Calculated properties

## SrMgCo(PO4)2 [P-1]
r2SCAN+U results
elastic constant (C11): 188 GPa
elastic constant (C12): 69.8 GPa
elastic constant (C13): 60.9 GPa
elastic constant (C22): 76.8 GPa
elastic constant (C23): 63.2 GPa
elastic constant (C33): 154 GPa

## calcium iron niobium oxide (Ca2FeNbO6) [P21/c]
r2SCAN+U results
elastic constant (C44): 109 GPa
elastic constant (C55): 92.9 GPa
elastic constant (C66): 87.8 GPa
elastic constant (C15): 3.0 GPa
elastic constant (C25): 0.3 GPa
elastic constant (C35): 1.4 GPa

## copper zirconium sulfide (CuZr4S8) [F-43m]
r2SCAN results
elastic constant (C11): 98.7 GPa
elastic constant (C12): 49.2 GPa
elastic constant (C44): 38.0 GPa

## cesium bismuth manganese sulfide (Cs2Bi2MnS5) [Pnma]
r2SCAN+rVV10 results
elastic constant (C44): 21.6 GPa
elastic constant (C55): 13.1 GPa
elastic constant (C66): 18.0 GPa